Calculated properties

formula; symmetry; system; method; remark; result
Ga4BAs2Sb3; Imm2; -; r2SCAN-L; -; hole mass (harmonic mean over directions) 0.080 m_e
Pt2Zn4InSi; P-6m2; -; HSE06; doubtful: it includes the strain energy of another functional's geometry; formation energy -0.36 eV per atom
Tl5AuO2Se; P4/mmm, #123; with the lattice vectors of Cs5AuO2Se; evGW0@r2SCAN; -; calculated smallest direct gap 0.229 eV
In2Al4As5Sb; P3m1, #156; (0001) in-plane biaxial strain of +0.5%; PBEsol; -; volume 25.8 Å³ per atom